Calculated properties

crystal  symmetry  case  method  result
Ga3AsSb2  I-4m2, #119  -  DFT (LDA)  average volume per atom 25.8 Å³/atom
SnSiO4  C222_1, #20  (110) surface, 15.8 Å film  DFT-PBE  calculated energy band gap 2.56 eV
PdNiSi2  Pmc21  neutral O interstitial, 32-atom cell  DFT-PBE  DOS near EF (about ±0.4 eV) 0.289 states/eV per atom
Li4H8O4Br3Cl  Pm, #6  -  SevenNet-0 (machine-learned potential)  enthalpy of formation -1.35 eV/atom